Computed values

At the PBEsol level, intergranular diffusion of Pt along the Σ5 (210)[001] symmetrical tilt boundary in fcc Rh (remark: the same calculation in r2SCAN missed its lab check) shows an energy of the substitutional Pt above the most stable state of Pt there of 0.00 eV, an energy of the pair of substitutional Pt and a vacancy on Rh sites above the most stable state of Pt there of 1.24 eV and an energy of the Pt interstitial or interstitialcy above the most stable state of Pt there of 1.29 eV. According to RPBE, Pt diffusion along the (11-21)[1-100] symmetric tilt grain boundary in hcp Ru (remark: the same calculation in r2SCAN missed its lab check) has an energy of the substitutional Pt above the most stable state of Pt there of 0.00 eV and an energy of the pair of substitutional Pt and a vacancy on Ru sites above the most stable state of Pt there of 1.62 eV.